Simulation summary

Cs2NaLaBr5Cl [I4mm]
functional: PBEsol
remark: doubtful: the cell and its end members may not have kept one structure
mixing energy relative to Cs2NaLaCl6 and Cs2NaLaBr6 in the I4/mmm structure: 0.661 meV atom⁻¹